First-principles data

compound, space group, case, theory, remark, result
reaction of Ir(hfac)(CO)₂ with AlCl₃ in the gas phase to give IrCl(CO)₂ and Al(hfac)Cl₂, -, hfac: hexafluoroacetylacetonate, ωB97M-V//ωB97X-D3(BJ), not checked against measurements, "transition-state enthalpy at 298 K (relative to the separated reactants, singlet path, step 2 of 2) -70.4 kJ/mol"
dinickel silicide (Ni₂Si), "Pnma, No. 62", "Pt impurity, chemical potentials bounded by the elemental phases or spontaneous vacancy formation, competing compounds not considered", RPBE on r2SCAN geometries, not checked against measurements; this route is in doubt, "equilibrium activation energy of diffusion as an interstitial, from its most stable site (Ni-rich) 3.79 eV; equilibrium activation energy of diffusion as an interstitial, from its most stable site (Si-rich) 4.56 eV"
elemental rhodium (Rh), "Fm-3m, No. 225", "substitutional Y on the Rh site at the 1/2⟨110⟩ edge dislocation, 1/2⟨110⟩(111) slip system, dislocation line along ⟨112⟩, one defect every 9.3 Å along the dislocation", r2SCAN on PBEsol geometries, this method missed its lab check in other metals, binding energy to the dislocation (positive if they attract) 1.23 eV
non-crystalline In–Ga–Zn oxide with [In]:[Ga]:[Zn] = 1:1:2, -, "O atom (bonded to 2 Ga and 1 Zn; 3.10 Å from the defect) at an O vacancy with one H 3.7 Å away (charge -1; as H on metal; the missing O was bonded to 2 Ga and 1 Zn; the metals nearest to the vacant site are Zn at 1.4 Å, In at 1.9 Å, Zn at 2.3 Å, Ga at 3.0 Å and Zn at 3.3 Å)", r²SCAN, "not checked against measurements; a learned potential made the glass; metals trap two of the electrons, and in HSE06 such forms are almost never as stable as charge +1; without the cell's charged background, about 0.2 eV higher per unit of positive charge; with the core hole its sign may differ", initial-state O 1s binding-energy shift (relative to its element's mean in the defect-free film) 0.22 eV; initial-state O 1s binding-energy shift (relative to the same atom without the defect) -0.10 eV
third transition state in the aqueous cleavage of the Si-H bond of Si(SiH3)3-H (a cluster model of silicon) by OH⁻, -, "2 further explicit waters, etchant at 1 mol/L, associative path; at this point: H transfer", B3LYP-D4/C-PCM, -, Si-H distance (bond to the leaving group) 3.363 Å; magnitude of the imaginary frequency 1061 cm-1
hafnium zirconate (HfZrO₄), "Pc, No. 7", "aluminum-yttrium pair (AlZr–YZr), polar orthorhombic phase, Hf and Zr in alternate (001) planes, charge -1, spin 1/2, about C1 symmetry, nucleus: Y with 8 O at 2.14 to 3.04 Å, part of the defect, 2.58 Å from the atom with the most spin", PBEsol on HSE06 geometries, this charge is never the stable one; the isotropic part lacks core polarization, isotropic ⁸⁹Y hyperfine coupling a 0.96 MHz; axial ⁸⁹Y hyperfine coupling b (A∥ = a + 2b) -0.88 MHz
reaction Al(CH3CH(CH2)CH3)3* → Al(CH3CH(CH2)CH3)2* + CH3CH(CH2)CH3* on Al-terminated θ-CuAl2(001) precovered with 1.6 Me-amd per nm², -, "1.83 nm² cell, Me-amd: N,N'-dimethylacetamidinate", RPBE//rev-vdW-DF2, "the reactant is unbound in this method, so this means little", activation barrier from the adsorbed reactant 0.35 eV
H-terminated 4H-SiC(0001) (one H per top Si) with 12.2 H per nm² replaced by I, -, surface unit cell of 0.98 nm², r2SCAN+rVV10, "a rebuilt layer, which a real surface needn't reach; from a provisional projection; on the hexagonally stacked one of this polytype's two terraces", mean ICOHP of the intact back bonds to Si before the modification (surface C bonded to 1 I of the added atoms) -7.08 eV; mean ICOHP of the intact back bonds to Si after the modification (surface C bonded to 1 I of the added atoms) -7.02 eV